Calculated properties

| compound | space group | case | method | DOS within ~0.4 eV of E_F [states/eV per atom] |
|---|---|---|---|---|
| tetragonal BiScZr | #139 | - | PBEsol | 0.922 |
| rhombohedral In4MgSe8Sn | #160 | Sn_Se^{0} defect (next to 3 In and 1 Mg), calculated in a cell of 28 atoms | PBEsol | 0.296 |